We ran scalar-relativistic MP2 on a pair of neutral Ar and Sn atoms in vacuum (lowest electronic state found, relative to the separate atoms) (remark: not checked against measurements) and found that its pair potential V(r) at r = 0.6 Å is 962.2 eV, its pair potential V(r) at r = 0.7 Å is 569.8 eV, its pair potential V(r) at r = 0.8 Å is 349.0 eV, its pair potential V(r) at r = 0.9 Å is 224.7 eV, its pair potential V(r) at r = 1 Å is 150.7 eV and its pair potential V(r) at r = 1.1 Å is 103.5 eV.

We ran scalar-relativistic Hartree-Fock on a pair of neutral F and Pb atoms in vacuum (lowest electronic state found, relative to the separate atoms) (remark: not checked against measurements; lacks spin-orbit coupling, which matters here) and found that its pair potential V(r) at r = 1.5 Å is 4.864 eV, its pair potential V(r) at r = 1.6 Å is 1.345 eV and its pair potential V(r) at r = 1.8 Å is -1.861 eV.

When a pair of neutral Be and Ga atoms in vacuum (lowest electronic state found, relative to the separate atoms) is calculated with scalar-relativistic ωB97M-V (remark: not checked against measurements), the pair potential V(r) at r = 1.4 Å is 6.124 eV, the pair potential V(r) at r = 1.5 Å is 4.151 eV, the pair potential V(r) at r = 1.6 Å is 2.799 eV, the pair potential V(r) at r = 1.8 Å is 1.069 eV, the pair potential V(r) at r = 2 Å is 0.089 eV and the pair potential V(r) at r = 2.2 Å is -0.312 eV.

We ran scalar-relativistic CCSD(T) on an isolated pair of neutral Mg and Se atoms (lowest electronic state found, relative to the separate atoms) (remark: not checked against measurements) and found that its pair potential V(r) at r = 1.1 Å is 45.61 eV, its pair potential V(r) at r = 1.2 Å is 31.18 eV, its pair potential V(r) at r = 1.3 Å is 21.24 eV, its pair potential V(r) at r = 1.4 Å is 14.11 eV, its pair potential V(r) at r = 1.5 Å is 8.916 eV and its pair potential V(r) at r = 1.6 Å is 5.173 eV.

When a pair of neutral Rb and Nb atoms in vacuum (lowest electronic state found, relative to the separate atoms) is calculated with scalar-relativistic r2SCAN (remark: not checked against measurements), the pair potential V(r) at r = 1.3 Å is 59.95 eV, the pair potential V(r) at r = 1.4 Å is 40.33 eV, the pair potential V(r) at r = 1.5 Å is 27.21 eV, the pair potential V(r) at r = 1.6 Å is 18.32 eV, the pair potential V(r) at r = 1.8 Å is 8.179 eV and the pair potential V(r) at r = 2 Å is 3.611 eV.

When an isolated pair of neutral Si and Zn atoms (lowest electronic state found, relative to the separate atoms) is calculated with scalar-relativistic LDA (remark: not checked against measurements), the pair potential V(r) at r = 0.2 Å is 8002.8 eV, the pair potential V(r) at r = 0.25 Å is 5024.9 eV, the pair potential V(r) at r = 0.3 Å is 3282.3 eV, the pair potential V(r) at r = 0.35 Å is 2215.6 eV, the pair potential V(r) at r = 0.4 Å is 1537.6 eV and the pair potential V(r) at r = 0.45 Å is 1101.2 eV.

We ran scalar-relativistic PBE0 on a pair of neutral Mg and Sr atoms in vacuum (lowest electronic state found, relative to the separate atoms) (remark: not checked against measurements) and found that its pair potential V(r) at r = 0.2 Å is 8662.3 eV, its pair potential V(r) at r = 0.25 Å is 5407.0 eV, its pair potential V(r) at r = 0.3 Å is 3529.1 eV, its pair potential V(r) at r = 0.35 Å is 2408.9 eV, its pair potential V(r) at r = 0.4 Å is 1716.6 eV and its pair potential V(r) at r = 0.45 Å is 1268.4 eV.

When a pair of neutral P and La atoms in vacuum (lowest electronic state found, relative to the separate atoms) is calculated with scalar-relativistic ωB97M-V (remark: not checked against measurements), the pair potential V(r) at r = 0.25 Å is 8791.1 eV, the pair potential V(r) at r = 0.3 Å is 5827.7 eV, the pair potential V(r) at r = 0.35 Å is 3929.8 eV, the pair potential V(r) at r = 0.4 Å is 2744.0 eV, the pair potential V(r) at r = 0.45 Å is 1987.9 eV and the pair potential V(r) at r = 0.5 Å is 1485.1 eV.

When a pair of neutral C and Ag atoms in vacuum (lowest electronic state found, relative to the separate atoms) is calculated with scalar-relativistic Hartree-Fock (remark: not checked against measurements), the pair potential V(r) at r = 0.45 Å is 797.5 eV, the pair potential V(r) at r = 0.5 Å is 597.9 eV, the pair potential V(r) at r = 0.6 Å is 337.7 eV, the pair potential V(r) at r = 0.7 Å is 189.2 eV, the pair potential V(r) at r = 0.8 Å is 108.4 eV and the pair potential V(r) at r = 0.9 Å is 64.20 eV.

When a pair of neutral Mn and Tc atoms in vacuum (lowest electronic state found, relative to the separate atoms) is calculated with scalar-relativistic PBE0 (remark: not checked against measurements), the pair potential V(r) at r = 2 Å is -0.415 eV.

When a pair of neutral Al and Zn atoms in vacuum (lowest electronic state found, relative to the separate atoms) is calculated with scalar-relativistic LDA (remark: not checked against measurements), the pair potential V(r) at r = 0.2 Å is 7436.0 eV, the pair potential V(r) at r = 0.25 Å is 4704.6 eV, the pair potential V(r) at r = 0.3 Å is 3072.7 eV, the pair potential V(r) at r = 0.35 Å is 2080.6 eV, the pair potential V(r) at r = 0.4 Å is 1449.6 eV and the pair potential V(r) at r = 0.45 Å is 1038.2 eV.

We ran scalar-relativistic ωB97M-V on a pair of neutral H and Ga atoms in vacuum (lowest electronic state found, relative to the separate atoms) (remark: not checked against measurements) and found that its pair potential V(r) at r = 0.25 Å is 414.2 eV, its pair potential V(r) at r = 0.3 Å is 267.1 eV, its pair potential V(r) at r = 0.35 Å is 179.9 eV, its pair potential V(r) at r = 0.4 Å is 126.1 eV, its pair potential V(r) at r = 0.45 Å is 91.47 eV and its pair potential V(r) at r = 0.5 Å is 68.22 eV.

When an isolated pair of neutral C and As atoms (lowest electronic state found, relative to the separate atoms) is calculated with scalar-relativistic PBE0 (remark: not checked against measurements), the pair potential V(r) at r = 0.125 Å is 9439.6 eV, the pair potential V(r) at r = 0.15 Å is 6802.5 eV, the pair potential V(r) at r = 0.2 Å is 3868.4 eV, the pair potential V(r) at r = 0.25 Å is 2430.2 eV, the pair potential V(r) at r = 0.3 Å is 1649.3 eV and the pair potential V(r) at r = 0.35 Å is 1160.3 eV.

We ran scalar-relativistic Hartree-Fock on an isolated pair of neutral Be and Ca atoms (lowest electronic state found, relative to the separate atoms) (remark: not checked against measurements) and found that its pair potential V(r) at r = 0.7 Å is 104.1 eV, its pair potential V(r) at r = 0.8 Å is 68.77 eV, its pair potential V(r) at r = 0.9 Å is 45.30 eV, its pair potential V(r) at r = 1 Å is 30.29 eV, its pair potential V(r) at r = 1.1 Å is 20.86 eV and its pair potential V(r) at r = 1.2 Å is 14.90 eV.

We ran scalar-relativistic CCSD(T) on a pair of neutral Si and Y atoms in vacuum (lowest electronic state found, relative to the separate atoms) (remark: not checked against measurements) and found that its pair potential V(r) at r = 0.6 Å is 618.7 eV, its pair potential V(r) at r = 0.7 Å is 377.6 eV, its pair potential V(r) at r = 0.8 Å is 248.0 eV, its pair potential V(r) at r = 0.9 Å is 168.5 eV, its pair potential V(r) at r = 1 Å is 113.8 eV and its pair potential V(r) at r = 1.1 Å is 75.54 eV.

When a pair of neutral Nb and Rh atoms in vacuum (lowest electronic state found, relative to the separate atoms) is calculated with scalar-relativistic MP2 (remark: not checked against measurements; far from CCSD(T), as second order isn't enough), the pair potential V(r) at r = 1.4 Å is 17.34 eV and the pair potential V(r) at r = 1.5 Å is 6.759 eV.

When an isolated pair of neutral Ar and In atoms (lowest electronic state found, relative to the separate atoms) is calculated with scalar-relativistic PBE0 (remark: not checked against measurements), the pair potential V(r) at r = 1.2 Å is 66.53 eV, the pair potential V(r) at r = 1.3 Å is 46.22 eV, the pair potential V(r) at r = 1.4 Å is 32.12 eV, the pair potential V(r) at r = 1.5 Å is 22.33 eV, the pair potential V(r) at r = 1.6 Å is 15.56 eV and the pair potential V(r) at r = 1.8 Å is 7.647 eV.

We ran scalar-relativistic MP2 on a pair of neutral Ru and Xe atoms in vacuum (lowest electronic state found, relative to the separate atoms) (remark: not checked against measurements) and found that its pair potential V(r) at r = 1.5 Å is 32.58 eV, its pair potential V(r) at r = 1.6 Å is 21.33 eV, its pair potential V(r) at r = 1.8 Å is 8.835 eV, its pair potential V(r) at r = 2 Å is 3.290 eV, its pair potential V(r) at r = 2.2 Å is 1.140 eV and its pair potential V(r) at r = 2.4 Å is 0.407 eV.

We ran scalar-relativistic PBE0 on an isolated system of two neutral scandium atoms (lowest electronic state found, relative to the separate atoms) (remark: not checked against measurements) and found that its pair potential V(r) at r = 1.1 Å is 51.09 eV, its pair potential V(r) at r = 1.2 Å is 33.60 eV, its pair potential V(r) at r = 1.3 Å is 21.89 eV, its pair potential V(r) at r = 1.4 Å is 14.02 eV, its pair potential V(r) at r = 1.5 Å is 8.652 eV and its pair potential V(r) at r = 1.6 Å is 5.068 eV.

We ran scalar-relativistic PBE0 on an isolated pair of neutral Fe and Lu atoms (lowest electronic state found, relative to the separate atoms) (remark: not checked against measurements) and found that its pair potential V(r) at r = 1.3 Å is 23.38 eV, its pair potential V(r) at r = 1.4 Å is 13.22 eV, its pair potential V(r) at r = 1.5 Å is 7.394 eV, its pair potential V(r) at r = 1.6 Å is 4.076 eV, its pair potential V(r) at r = 1.8 Å is 0.707 eV and its pair potential V(r) at r = 2 Å is -0.352 eV.

We ran scalar-relativistic MP2 on a pair of neutral Nb and Cs atoms in vacuum (lowest electronic state found, relative to the separate atoms) (remark: not checked against measurements; less sure, as one determinant describes the pair poorly) and found that its pair potential V(r) at r = 2 Å is 4.881 eV, its pair potential V(r) at r = 2.2 Å is 1.881 eV, its pair potential V(r) at r = 2.4 Å is 0.334 eV and its pair potential V(r) at r = 2.8 Å is -0.546 eV.

When a pair of neutral Kr and W atoms in vacuum (lowest electronic state found, relative to the separate atoms) is calculated with scalar-relativistic ωB97M-V (remark: not checked against measurements; lacks spin-orbit coupling, which matters here), the pair potential V(r) at r = 1.8 Å is 8.604 eV, the pair potential V(r) at r = 2 Å is 3.818 eV, the pair potential V(r) at r = 2.2 Å is 1.749 eV, the pair potential V(r) at r = 2.4 Å is 0.895 eV, the pair potential V(r) at r = 2.6 Å is 0.541 eV and the pair potential V(r) at r = 2.8 Å is 0.286 eV.

When a pair of neutral Ar and Re atoms in vacuum (lowest electronic state found, relative to the separate atoms) is calculated with scalar-relativistic PBE0 (remark: not checked against measurements; lacks spin-orbit coupling, which matters here), the pair potential V(r) at r = 1.6 Å is 12.68 eV, the pair potential V(r) at r = 1.8 Å is 6.318 eV, the pair potential V(r) at r = 2 Å is 3.245 eV, the pair potential V(r) at r = 2.2 Å is 1.784 eV, the pair potential V(r) at r = 2.4 Å is 1.051 eV and the pair potential V(r) at r = 2.6 Å is 0.642 eV.

When a pair of neutral Hf and Re atoms in vacuum (lowest electronic state found, relative to the separate atoms) is calculated with scalar-relativistic Hartree-Fock (remark: not checked against measurements; lacks spin-orbit coupling, which matters here), the pair potential V(r) at r = 1.8 Å is 6.189 eV and the pair potential V(r) at r = 2 Å is 2.849 eV.